Simulation summary

otherwise Cl-passivated Si(001)-(2 × 1) surface, reaction SiH3Cl(g) → SiH2Cl* + H* (dissociative adsorption) at the two atoms of one dimer (bare Si and bare Si), 2.36 nm² cell | HSE06-D3(BJ)//r2SCAN+rVV10 (remark: not checked against measurements) | reactant Ead (negative for exothermic adsorption): -0.79 eV | ΔE from reactants at infinite separation to product: -2.57 eV